Task: estimate the DFT-PBE result for ReGa₂ (space group P6₃/mmc).
Answer: average DOS within approximately ±0.2 eV of the Fermi level 0.344 states/eV per atom

Q: What does DFT-PBEsol give for Li₄SrSe₂Br₂ (space group P4/mmm)?
A: The ρ_calc is 3.205 g/cm3, the mean nearest-neighbour (NN) spacing is 2.609 Å, the lattice constant a is 4.489 Å, the c-axis length is 11.13 Å and the first-shell ⟨d⟩ at the Br site is 2.935 Å.

Q: What does DFT-PBE give for Ru2Co2Cu3Al7 (space group P4mm) (+0.8% biaxial strain in the (001) plane)?
A: The average volume per atom is 13 Å³ per atom.

Task: estimate the optB88-vdW result for La₂CdS₄ (space group Fd3̄m).
Answer: K_0 55 GPa

Q: What does DFT-PBEsol give for Pd₁₂Sn₃Sb (space group Pmm2)?
A: The average volume per atom is 16 Å³ per atom.

Q: What does PET-OMat-S (machine-learned potential) give for ZrSiC₂ (space group P6₃mc)?
A: The average volume per atom is 14 Å³ per atom.

Q: What does DFT-PBEsol give for FeMn₂Ni (space group P4/mmm) (remark: not the ground state; doubtful)?
A: The net magnetic moment μ is 0.0 μB/atom.

Q: What does DFT-PBE give for Ta₂NbWS₈ (space group P2/m)?
A: The heat of formation is -0.7 eV atom⁻¹.

Experiment gives MnAs (P63/mmc) a formation enthalpy of -59 kJ/mol (single crystal, 298.15 K).
Task: estimate the MS2 result for manganese monoarsenide (space group P6₃/mmc) (initial structure: wurtzite) (remark: not the ground state; doubtful: it includes the strain energy of another functional's geometry).
Answer: heat of formation -0.1 eV atom⁻¹

Task: estimate the DFT-PBE result for La₂CoZrO₆ (space group Fm3̄m) (remark: not the ground state; doubtful: the run may have ended in a false, metastable or unconverged electronic or spin state).
Answer: ρ_calc 6.578 g/cm3, mean nearest-neighbour (NN) spacing 2.174 Å, lattice constant a 8.088 Å and average Zr-site bond length (6 nearest neighbors) 2.048 Å

Q: What does RPBE give for Li₂AuGe (space group F4̄3m) (uniaxial strain ε = +0.8% along [001])?
A: The average DOS within approximately ±0.2 eV of the Fermi level is 0.256 states/eV per atom and the average electron speed at the Fermi level is 9.740 10⁵ m/s.

Q: What does DFT-PBEsol give for MgPbS2 (space group Pmmn)?
A: The average volume per atom is 22 Å³ per atom.